interstitial oxygen in an m-HfO2(010) stack contacted on both sides by TiN(001) electrodes, with an O excess of 7.5 nm⁻², 8.1 Å from the electrode's outer plane at interface 1, in the monoclinic HfO2, 9.4×10¹³ per cm²
functional: LAK
remark: one site in one model; a lone defect's would differ; only one void was searched; not checked against measurements
defect formation energy at the electrode Fermi level, referenced to O2 molecules: -0.14 eV

N on O's site in a stack of amorphous HfO2 and amorphous SiO2 between TiN(001) electrodes with 1.7 more O per nm², 5.0 Å from the electrode's outer plane at interface 1 (with the amorphous HfO2), in the amorphous HfO2, at a site bonded to 4 Hf, 8.6×10¹³ per cm²
functional: LAK
remark: one site in one model; not checked against measurements
defect formation energy for electrons exchanged with the electrode Fermi level, with respect to N2 and O2 molecules: 2.35 eV